First-principles data

* Pd(111) + 1.3 H/nm² (adsorbed on the bare surface), cell area 0.79 nm²: r2SCAN+rVV10 (remark: from a provisional projection; its electronic state is in doubt; r2SCAN+rVV10's magnetism here may be an artefact) average H-Pd ICOHP for added H at an fcc hollow site bonded to 3 Pd -1.70 eV, bond order (ICOBI) averaged over the bonds from added H in a face-centred cubic (fcc) hollow to its 3 Pd neighbours 0.25